Simulation summary

When Sc2HfZr3Al6 [Imm2] is calculated with HSE06, the density of states within about 0.4 eV of the Fermi energy is 0.577 states/eV per atom.